DFT results

| Compound | Symmetry | System | Method | Remark | Result |
|---|---|---|---|---|---|
| Nb8Rh | I4/mmm | neutral C interstitial, 27-atom cell | r2SCAN | - | average DOS within approximately ±0.4 eV of the Fermi level 0.787 states/eV per atom |
| GePRu2Sr | No. 107 | neutral O_i, supercell of 25 atoms | PBEsol | - | average DOS within approximately ±0.4 eV of the Fermi level 0.381 states/eV per atom |
| Ge2LaRu2Sr | No. 99 | - | r²SCAN+SOC | - | average DOS within approximately ±0.4 eV of the Fermi level 0.609 states/eV per atom |
| NbS2 | - | V substituting for Nb in a sheet, 1 in 12 | PBEsol | - | average DOS within approximately ±0.4 eV of the Fermi level 0.507 states/eV per atom; spin polarisation of the electronic states near the Fermi level 1.21 %; total spin moment per cell 0.604 μ_B; highest spin magnetic moment among all atomic sites 0.446 μ_B |
| Ti3HfCN3 | Pm-3m | neutral N interstitial, 32-atom cell | PBEsol | - | average DOS within approximately ±0.4 eV of the Fermi level 0.353 states/eV per atom |
| ordered Hf0.5Zr0.5SeTe | No. 156 | neutral Te_Se (site 2 of 4), supercell of 48 atoms | HISS | - | average DOS within approximately ±0.4 eV of the Fermi level 0.109 states/eV per atom |
| AsAuLa | No. 156 | neutral C_i, supercell of 27 atoms | r²SCAN+SOC | - | average DOS within approximately ±0.4 eV of the Fermi level 0.399 states/eV per atom |
| Si3CSn2 | Cm | neutral Si vacancy (site 3 of 3), 36-atom cell | HISS | - | average DOS within approximately ±0.4 eV of the Fermi level 0.153 states/eV per atom |
| HfZrNi4Cu6 | Immm | - | r2SCAN | - | average DOS within approximately ±0.4 eV of the Fermi level 0.554 states/eV per atom; ΔE_mix vs. P6/mmm ZrNi2Cu3 and P6/mmm HfNi2Cu3 -0.070 meV per atom |
| Au2GaPdSc4 | No. 166 | In_Ga, on 1 of 4 sublattice sites | WC | - | average DOS within approximately ±0.4 eV of the Fermi level 0.773 states/eV per atom |
| Ba3NbO9Sn2 | No. 164 | - | PBEsol | - | average DOS within approximately ±0.4 eV of the Fermi level 0.201 states/eV per atom |
| CaGa2Rh3 | No. 191 | neutral H_i, supercell of 36 atoms | r2SCAN | - | average DOS within approximately ±0.4 eV of the Fermi level 0.502 states/eV per atom |
| L12 PdCu3 | Pm-3m | Li substituting for Cu, 16.7% Li | LDA | - | average DOS within approximately ±0.4 eV of the Fermi level 0.299 states/eV per atom |
| Ag9AlZn2 | No. 123 | - | PBEsol | - | average DOS within approximately ±0.4 eV of the Fermi level 0.296 states/eV per atom |
| CNb2Se2 | No. 164 | - | LDA | - | average DOS within approximately ±0.4 eV of the Fermi level 0.223 states/eV per atom |
| Ba2AgGa4Ge3 | P-4m2 | neutral Ga interstitial, 30-atom cell | PBEsol | - | average DOS within approximately ±0.4 eV of the Fermi level 0.342 states/eV per atom |
| B2 ruthenium monosilicide | - | Ag_Ru, on 1 of 16 sublattice sites | HSE12s | - | average DOS within approximately ±0.4 eV of the Fermi level 0.197 states/eV per atom |
| Rb2WClBr5 | I4mm | neutral W vacancy, 36-atom cell | r²SCAN+SOC | doubtful: a missing or small moment may come from starting with too little spin, or none | average DOS within approximately ±0.4 eV of the Fermi level 0.543 states/eV per atom |
| Au2Sb2Sn | No. 166 | neutral v_Sn, supercell of 35 atoms | HSE06 | - | average DOS within approximately ±0.4 eV of the Fermi level 0.401 states/eV per atom |
| SrCaNi4Sn2 | P-6m2 | - | PBEsol | - | average DOS within approximately ±0.4 eV of the Fermi level 0.635 states/eV per atom; Voigt–Reuss–Hill shear modulus 33.05 GPa; Young's modulus (Voigt–Reuss–Hill average) 85.30 GPa; single-crystal elastic constant C11 176.8 GPa; single-crystal elastic constant C12 82.73 GPa; single-crystal elastic constant C13 18.74 GPa |
| N3RhSr3 | No. 176 | neutral v_Rh, supercell of 28 atoms | HSE06 | - | average DOS within approximately ±0.4 eV of the Fermi level 0.501 states/eV per atom |
| GeLaSeY | No. 160 | P_Ge, on 1 of 7 sublattice sites | PBEsol | - | average DOS within approximately ±0.4 eV of the Fermi level 0.286 states/eV per atom |
| BiO6Sr3 | No. 148 | Sb_Bi, on 1 of 4 sublattice sites | TASK | - | average DOS within approximately ±0.4 eV of the Fermi level 1.037 states/eV per atom |
| Ti2NbZn | P4/mmm | - | r2SCAN | - | average DOS within approximately ±0.4 eV of the Fermi level 0.962 states/eV per atom |